Task: estimate the r2SCAN result for TaPt3Se6Te2 (space group #156).
Answer: average DOS within approximately ±0.4 eV of the Fermi level 0.341 states/eV per atom

Task: estimate the HISS result for a Sb_S^{0} center in Ba4SbS2 (space group #11) (simulation box of 28 atoms).
Answer: average DOS within approximately ±0.4 eV of the Fermi level 0.451 states/eV per atom

Task: estimate the LDA result for Mn3Fe4Co (space group #25).
Answer: average DOS within approximately ±0.4 eV of the Fermi level 1.247 states/eV per atom and maximum site-projected spin moment 0.007 μB

Q: What does PBEsol give for TlYbS2 (space group R-3m)?
A: The average DOS within approximately ±0.4 eV of the Fermi level is 0.496 states/eV per atom.

Q: What does r2SCAN give for a neutral C interstitial in Y3Pd8Cu (space group Cm) (36-atom cell)?
A: The average DOS within approximately ±0.4 eV of the Fermi level is 0.427 states/eV per atom.

Q: What does TASK give for dipalladium silicide (Pd2Si) (space group #157)?
A: The average DOS within approximately ±0.4 eV of the Fermi level is 0.186 states/eV per atom.

Q: What does PBEsol give for a Ta_Co center in cobalt distannide (CoSn2) (space group #140) (1 in every 8 substituted)?
A: The average DOS within approximately ±0.4 eV of the Fermi level is 0.568 states/eV per atom.

Task: estimate the WC result for LiPtPd2 (space group #65).
Answer: average DOS within approximately ±0.4 eV of the Fermi level 0.758 states/eV per atom